At the PBE+U level, AsCo3O8V (C2/m) shows a formation energy of -1.7 eV atom⁻¹. At the MACE-MPA-0 (machine-learned potential) level, gold copper iodide (AuCu5I6) (P3m1) (+2% biaxial strain in the (11-20) plane) shows an average volume per atom of 30 Å3/atom. According to PBE+D3(BJ), MoSSe (P-3m1) (+4.5% uniaxial strain along [0001], other dimensions held) has a static relative permittivity of 13. According to LDA, chromium manganese aluminum nitride (CrMn2AlN) (P4/mmm) (on the lattice of CrMn2GaN) has an average nearest-neighbour interatomic distance of 1.999 Å and a ⟨d⟩ from the Al site to its 12 NNs of 2.625 Å. According to LDA, t-HfO2 (+2.25% biaxial strain in the (001) plane, other dimensions held) (remark: without LO-TO splitting) has a highest phonon wavenumber at q = 0 (without LO–TO splitting) of 658 1/cm. In experiments on unstrained HfO2 (monoclinic, P21/c), the highest zone-centre phonon is 774 cm⁻¹ (highest Raman-active mode, Raman spectroscopy). At the PBEsol level, HgSSeZn (P3m1) shows a GH of 20.78 GPa, a Young's modulus (Voigt–Reuss–Hill average) of 56.06 GPa, a C11 of 88.14 GPa, a C12 of 49.25 GPa and a C13 of 42.53 GPa. At the PBE+U level, cesium lithium chromium oxide (Cs3LiCrO4) (C2/c) shows a net magnetization of 0.2 μ_B/atom. According to LDA, Ga2Al2N3Sb (Pm) (-2.25% biaxial strain in the (001) plane) has a density of states within about 0.2 eV of the Fermi energy of 0.088 states/eV per atom, a strain energy of 12.16 meV/atom and a mean in-plane stress σ∥ (positive = tensile) of -6.237 GPa.